DFT results

Compound & Space group & Case & Functional & Remark & Result & experimental value \\
\hline
Ti2Ni-type Mg$_2$Pd & - & - & r2SCAN meta-GGA & - & shear modulus G 32 GPa; Young's modulus (Y) 84 GPa & - \\
AlTa2O6 & P42/mnm & - & GGA-PBEsol & - & shear modulus G 122 GPa; Young's modulus (Y) 315 GPa & - \\
WNiP$_2$ & P6$_3$/mmc, No. 194 & - & r2SCAN meta-GGA & - & shear modulus G 122 GPa; Young's modulus (Y) 306 GPa & - \\
Ba$_{24}$CoSn$_7$O$_{40}$ & I$\bar{4}$, No. 82 & (112) surface & r2SCAN meta-GGA & - & surface energy per unit area 0.64 J m-2 & - \\
VAl & Cmmm, No. 65 & (010) surface & r2SCAN meta-GGA & - & work function 4.26 eV & - \\
La3MgN & Pm-3m & (111) surface & GGA-PBEsol & - & surface energy per unit area 0.93 J m-2 & - \\
Ba$_4$GaGe$_3$ & Pmm2, No. 25 & - & r2SCAN meta-GGA & - & volume per atom 33.7 A^3/atom & - \\
rhombohedral Bi2Te3 & R-3m & - & HSE06 hybrid DFT & - & computed smallest direct band-gap energy E$_g$,dir 0.86 eV & smallest direct gap 0.18 eV \\
Cu$_3$Ta$_7$O$_{19}$ & P6$_3$/m, No. 176 & - & r2SCAN meta-GGA & - & electronic contribution to the dielectric constant from r2SCAN 6.07 & - \\
Nb$_3$Ni$_2$ & I4/mmm, No. 139 & - & r2SCAN+rVV10 & - & density 8.79 g/cm^3; energy above the lowest-energy combination of other phases 109 meV atom⁻¹; cohesive energy 6.11 eV atom⁻¹; DOS(E$_F$) 0.85 per eV per atom & - \\
BiSc$_3$S$_6$ & C2/c, No. 15 & - & r2SCAN+D4 & - & density 3.87 g/cm^3; energy above the lowest-energy combination of other phases 31 meV atom⁻¹ & - \\
Hf$_5$CuPb$_3$ & P6$_3$/mcm, No. 193 & (21$\bar{3}$0) surface & r2SCAN meta-GGA & - & work function 4.23 eV & - \\
AgIrS$_2$ & R$\bar{3}$m, No. 166 & (0001) surface & r2SCAN meta-GGA & may be polar & surface energy per unit area 1.04 J m-2 & - \\
Mg$_7$Ga & P$\bar{3}$m1, No. 164 & ISPIN = 1 & r2SCAN meta-GGA & - & density 2.33 g/cm^3; cohesive energy 1.89 eV atom⁻¹; DOS(E$_F$) 0.359 per eV per atom & - \\
Ba$_2$CuO$_3$ & Immm, No. 71 & - & r2SCAN+rVV10 & - & volume per atom 16.8 A^3/atom & - \\
BiIn$_3$Te$_4$ & I4/mmm, No. 139 & - & r2SCAN+rVV10 & - & density 7.13 g/cm^3; energy above the lowest-energy combination of other phases 65 meV atom⁻¹; cohesive energy 2.88 eV atom⁻¹; DOS(E$_F$) 0.59 per eV per atom & - \\
AuO & C2/m, No. 12 & H interstitial ($\mathrm{H_{i}}$) & the study of a defect (r2SCAN+rVV10, against HSE06's band edges) & - & defect formation energy E$_f$ (E$_F$ at midgap, most favorable chemical potentials) 1.60 eV & - \\
Ba2Ca3Mg2 & I4/mmm & - & r2SCAN+rVV10 & the magnetic order is undecided & largest atom-resolved magnetic moment 0.05 μ_B; magnetic polarization J 0.02 T; magnitude of the spin polarization at the Fermi level 10 % & - \\
CeNi$_2$Si$_2$ & I4/mmm, No. 139 & (001) surface & r2SCAN meta-GGA & - & surface energy per unit area 1.77 J m-2 & - \\
Ba$_7$Sr$_8$VO$_4$(O$_2$)$_{14}$ & P1, No. 1 & - & r2SCAN0 & - & volume per atom 15.5 A^3/atom & - \\
Ga(SH)S & Pna2$_1$, No. 33 & - & G0W0 from r2SCAN & - & computed G₀W₀ quasiparticle band gap 4.38 eV & - \\
SrCu$_2$Zn$_3$ & P6/mmm, No. 191 & - & r2SCAN meta-GGA & - & shear modulus G 29 GPa; Young's modulus (Y) 78 GPa & - \\
Na$_2$MgSi$_2$O$_6$ & Fdd2, No. 43 & - & r2SCAN meta-GGA & - & ε$_{STH}$ − ε$_{VBM}$ 2.50 eV; energy gain upon hole self-trapping 1.038 eV & - \\
ordered Hf$_{0.125}$Zr$_{0.875}$ & Immm, No. 71 & - & r2SCAN meta-GGA & - & computed band gap 0.00 eV & - \\
CdCo$_7$B$_{16}$O$_{32}$ & C2, No. 5 & - & r2SCAN+U & - & largest atom-resolved magnetic moment 2.65 μ_B; magnetic polarization J 0.08 T; energy gain of the FM state over the most stable alternative spin configuration -4 meV per magnetic atom & - \\
CaTh(AsO$_4$)$_2$ & I$\bar{4}$m2, No. 119 & - & r2SCAN meta-GGA & - & net magnetization 0.00 μ_B/atom & - \\
CsMo2TcS3 (100) & P2_1/m & - & BEEF-vdW, on RPBE's structures & relaxed again to a volume 11% larger than its try's & H adsorption energy (BEEF-vdW) 0.26 eV; S adsorption energy (BEEF-vdW) 0.07 eV; E$_{ads}$(H) − E$_{ads}$(S) (BEEF-vdW) 0.19 eV & - \\
ReTeSe & P-1 & - & an optimally tuned hybrid (PBE-based, with a spin-orbit correction) & - & computed E$_g$,dir − E$_g$,fund (OT hybrid functional) 0.13 eV & - \\
CaPtCu$_4$ & Cmmm, No. 65 & - & r2SCAN meta-GGA & - & volume per atom 15.2 A^3/atom & - \\
Cu$_2$Mg$_{28}$InAlO$_{32}$ & Cmmm, No. 65 & temperature: 300, carriers: electrons, doping: 19 & r2SCAN meta-GGA & - & AMSET peak σS² along the most favourable axis divided by σS² along the least favourable axis at equal n-type doping and 300 K 1.1; ZT at optimal n-type doping (T = 300 K, assumed κ$_L$) 0.11; conduction-band deformation potential 6.8 eV; ε$_∞$ (AMSET input) 3.3; static dielectric constant used in AMSET 11.6 & - \\
KHoTe2 & R-3m & - & r2SCAN+rVV10 & - & density 5.49 g/cm^3; energy above the lowest-energy combination of other phases -158 meV atom⁻¹ & - \\
CuMg$_3$V$_{16}$O$_{36}$ & P1, No. 1 & - & r2SCAN+U & - & largest atom-resolved magnetic moment 0.73 μ_B; magnetic polarization J 0.02 T & - \\